Simulation summary

r²SCAN gives wurtzite AlN with Lu on 4.17% of the cation sites (stress-free, one quasi-random Al46Lu2N48 cell) a longitudinal sound speed along c at open circuit of 10.22 km/s.
r²SCAN predicts that the Σ27 (115)[1-10] symmetric tilt grain boundary in bcc Mo (remark: not checked against measurements) has a work of separation of 4.49 J/m².